crystal & symmetry & theory & remark & m$_{e}$* [m_e] \\
\hline
ZnLi$_{4}$N$_{2}$ & R$\bar{3}$m, #166 & LDA & - & 0.66 \\
Bi4SSe3Te2 & R3m & r2SCAN+D3(BJ) & - & 0.17 \\
Ca2AlBiO6 & I4/m & PBEsol & - & 0.37 \\
tetragonal SnCaN2 & I-42d & LDA & - & 0.27 \\
ordered Cs$_{0.5}$Na$_{0.5}$MgSb$_{0.25}$As$_{0.75}$ & I4mm, #107 & r2SCAN & - & 0.18 \\
InLa$_{3}$S$_{6}$ & R3, #146 & r2SCAN & - & 0.98 \\
ordered AlP$_{0.8}$Sb$_{0.2}$ & Imm2, #44 & SG4 & doubtful: the gap is so narrow that the bands may be inverted & 0.31 \\
InKO$_{2}$ & P$\bar{3}$m1, #164 & MS2 & - & 0.31 \\
VCa$_{2}$O$_{3}$ & Immm, #71 & vdW-DF-cx & doubtful & 1.09 \\
ordered YCuTe$_{1.5}$S$_{0.5}$ & Cm, #8 & r2SCAN & doubtful & 0.52 \\
RbAu3Te2 & P-3m1 & PBEsol & doubtful: two programs disagree under PBEsol & 0.63 \\
BiSbSSe2 & P3m1 & r2SCAN+D3(BJ) & - & 0.16 \\